Task: estimate the HSE06+D3(BJ) result for Hf2GeS4Se2 (Cm) (on the lattice of Hf2ZrS4Se2).
Answer: calculated minimum direct band gap 1.078 eV

Q: What does Stillinger-Weber (force field) give for trigonal CdHg5S4Te2 (#156) (+2% uniaxial strain along [11-20])?
A: The lowest ω_opt(Γ) (< 0 if imaginary) is 23.28 cm^-1.

Task: estimate the AM05 result for orthorhombic TaNb2N5 (#36) (remark: doubtful: it includes the strain energy of another functional's geometry).
Answer: mixing enthalpy with respect to Cmcm Ta3N5 and Cmcm Nb3N5 1.564 meV per atom

Task: estimate the DFT (r2SCAN) result for rutile SnO2 (P42/mnm) (-2% uniaxial strain along [001]).
Answer: lowest ω_opt(Γ) (< 0 if imaginary) 113.5 cm^-1